First-principles data

Within LAK on r2SCAN geometries, a Ga atom (bonded to 5 O at 1.84 to 2.05 Å) in In-Ga-O in the amorphous phase (In:Ga at. ratio 1:5) (pristine, quenched model 8) (remark: such values missed their lab check; a learned potential made the glass) is found to have a ⁷¹Ga quadrupolar coupling constant C_Q of -11.9 MHz.

A Ga atom (bonded to 4 O; 3.60 Å from the defect) at an O vacancy (charge +2; the missing O was bonded to 3 Ga; nearest metals Ga at 1.9 Å, Ga at 2.8 Å, Ga at 2.9 Å, Ga at 3.1 Å and Ga at 3.6 Å) in Ga-Zn-O in the amorphous phase (Ga:Zn at. ratio 5:1) was studied in DFT (r2SCAN) (remark: such values missed their lab check; a learned potential made the glass; includes a lasting rearrangement of the glass), where its ⁷¹Ga quadrupolar coupling constant C_Q equals -15.9 MHz and its asymmetry ηQ of the quadrupole coupling tensor equals 0.61.